DFT results

* As1 In2 O8 V1 (space group No. 82): CHGNet 0.3.0 (machine-learned potential) elastic stiffness coefficient c44 22.69 GPa, isotropic Poisson ratio (VRH) 0.378, longitudinal sound velocity vl (polycrystalline) 5.342 km/s, polycrystalline shear wave velocity 2.368 km/s, Debye temperature from elastic constants 353.4 K
* Fe5 Ga1 (space group No. 123), on the lattice of Fe5Si: PET-OMat-S (machine-learned potential) elastic stiffness coefficient c44 121.8 GPa, isotropic Poisson ratio (VRH) 0.264
* YLu2Hg3 (space group P4/mmm): SevenNet-l3i5 (machine-learned potential) elastic stiffness coefficient c44 19.28 GPa, isotropic Poisson ratio (VRH) 0.405, longitudinal sound velocity vl (polycrystalline) 2.767 km/s, polycrystalline shear wave velocity 1.108 km/s, Debye temperature from elastic constants 127.8 K
* Hf1 N3 Ta1 V1 (space group No. 156): PET-OMAD-S (machine-learned potential) elastic stiffness coefficient c44 186.5 GPa, isotropic Poisson ratio (VRH) 0.310, longitudinal sound velocity vl (polycrystalline) 5.827 km/s, polycrystalline shear wave velocity 3.057 km/s, Debye temperature from elastic constants 470.5 K
* As4 Ga4 In1 N1 (space group No. 160): PET-MAD-S 1.6 (machine-learned potential) elastic stiffness coefficient c44 35.43 GPa, isotropic Poisson ratio (VRH) 0.257, theoretical Vickers hardness (Hv, empirical model) 6.310 GPa, longitudinal sound velocity vl (polycrystalline) 4.802 km/s, polycrystalline shear wave velocity 2.748 km/s, Debye temperature from elastic constants 328.3 K
* Rb3TeO3F3 (space group R3), on the lattice of Cs3TeO3F3: SevenNet-l3i5 (machine-learned potential) elastic stiffness coefficient c44 9.56 GPa, isotropic Poisson ratio (VRH) 0.250, longitudinal sound velocity vl (polycrystalline) 2.655 km/s, polycrystalline shear wave velocity 1.534 km/s, Debye temperature from elastic constants 179.6 K
* Zr3MnPd4 (space group P4/mmm): MACE-MPA-0 (machine-learned potential) elastic stiffness coefficient c44 43.11 GPa, isotropic Poisson ratio (VRH) 0.331, longitudinal sound velocity vl (polycrystalline) 4.170 km/s, polycrystalline shear wave velocity 2.096 km/s, Debye temperature from elastic constants 269.0 K
* SnGe4Se2Te3 (space group R3m): PET-MAD-S 1.6 (machine-learned potential) (remark: doubtful: it relaxed to a cell whose proportions differ from the given one's by over 8%) elastic stiffness coefficient c44 30.67 GPa, isotropic Poisson ratio (VRH) 0.202, longitudinal sound velocity vl (polycrystalline) 3.160 km/s, polycrystalline shear wave velocity 1.930 km/s, Debye temperature from elastic constants 211.0 K
* B2 P1 Sb1 (space group No. 160): PET-OMAD-S (machine-learned potential) elastic stiffness coefficient c44 82.23 GPa, isotropic Poisson ratio (VRH) 0.210, theoretical Vickers hardness (Hv, empirical model) 13.90 GPa, longitudinal sound velocity vl (polycrystalline) 7.108 km/s, polycrystalline shear wave velocity 4.306 km/s, Debye temperature from elastic constants 580.0 K
* Bi2 O6 Sc1 Ti1 (space group No. 146): r²SCAN elastic stiffness coefficient c44 59.41 GPa, isotropic Poisson ratio (VRH) 0.346, longitudinal sound velocity vl (polycrystalline) 4.788 km/s, polycrystalline shear wave velocity 2.324 km/s, Debye temperature from elastic constants 331.5 K
* MgZrS2 (space group P63/mmc), on the lattice of MgZrSe2: MACE-MPA-0+D3(BJ) (machine-learned potential) elastic stiffness coefficient c44 26.03 GPa, isotropic Poisson ratio (VRH) 0.223, longitudinal sound velocity vl (polycrystalline) 4.853 km/s, polycrystalline shear wave velocity 2.898 km/s, Debye temperature from elastic constants 353.0 K
* Fe4NiAl5 (space group P4/mmm): MACE-MPA-0 (machine-learned potential) elastic stiffness coefficient c44 138.0 GPa, isotropic Poisson ratio (VRH) 0.246, longitudinal sound velocity vl (polycrystalline) 6.856 km/s, polycrystalline shear wave velocity 3.978 km/s, Debye temperature from elastic constants 578.6 K